Simulation summary

## Ga₂Te₅ (gallium telluride) (I4/m), hole trapped by its own lattice distortion
r2SCAN+rVV10 results
remark: no self-trapped carrier was found
trapping energy: 0.00 eV

## titanite-type AlCaFO₄Si, hole trapped by its own lattice distortion
r²SCAN results
trapping energy: 0.91 eV
level above valence band: 2.40 eV
distortion energy: 1.49 eV
hopping barrier: 0.31 eV

## CuFSSr (P4/nmm), hole trapped by its own lattice distortion
r²SCAN results
remark: no self-trapped carrier was found
trapping energy: 0.00 eV

## Ga₂Se₂Te (I4₁md), hole trapped by its own lattice distortion
r2SCAN+rVV10 results
remark: no self-trapped carrier was found
trapping energy: 0.00 eV

## BaCl2·H2O (Pnma), self-trapped electron
r²SCAN results
trapping energy: 0.91 eV
level below conduction band: 4.77 eV
distortion energy: 3.86 eV
hopping barrier: 0.81 eV

## C11H16Cl3N5Pd (P-1), self-trapped hole
r2SCAN+rVV10 results
trapping energy: 0.18 eV
level above valence band: 0.47 eV
distortion energy: 0.29 eV
hopping barrier: 0.06 eV

## Se₂Si (P2₁/c), hole trapped by its own lattice distortion
r2SCAN+rVV10 results
trapping energy: 0.02 eV
level above valence band: 0.22 eV
distortion energy: 0.20 eV

## CsAgHfTe₃ (cesium silver hafnium telluride) (P2₁/m), hole trapped by its own lattice distortion
r2SCAN+rVV10 results
remark: no self-trapped carrier was found
trapping energy: 0.00 eV

## AlO₃Sc perovskite (Pnma), electron self-trapping
r²SCAN results
trapping energy: 0.58 eV
level below conduction band: 1.47 eV
distortion energy: 0.89 eV
hopping barrier: 0.12 eV

## Cu₃NbS₂Se₂ (Cmm2), hole trapped by its own lattice distortion
r²SCAN results
remark: no self-trapped carrier was found
trapping energy: 0.00 eV

## w-BN, electron self-trapping
r²SCAN results
remark: no self-trapped carrier was found
trapping energy: 0.00 eV

## NaErO2 (C2/c), self-trapped hole
r²SCAN results
trapping energy: 0.55 eV
level above valence band: 1.64 eV
distortion energy: 1.09 eV